Computed values

wurtzite magnesium selenide (P6_3mc), +3% biaxial strain in the (11-20) plane; PBEsol; length of lattice vector a: 4.285 angstrom; unit cell dimension c: 6.985 angstrom; ρ_calc: 3.184 g/cm^3; mean nearest-neighbour (NN) spacing: 2.587 angstrom; shortest center-to-vertex distance in the Se coordination polyhedron: 2.587 angstrom; longest Se–X distance (X = first-shell neighbor): 2.612 angstrom [experimental value: unstrained MgSe (hexagonal, P63mc): a = 4.145, c = 6.723 Å; unstrained MgSe (rock salt, Fm-3m): density 4.21 g/cm³]
GaInZnTe4 (C2), +1.5% biaxial strain in the (001) plane; r2SCAN; length of lattice vector a: 8.519 angstrom; b-axis length: 12.54 angstrom; unit cell dimension c: 6.080 angstrom; ρ_calc: 5.438 g/cm^3; mean nearest-neighbour (NN) spacing: 2.683 angstrom; shortest center-to-vertex distance in the In coordination polyhedron: 2.822 angstrom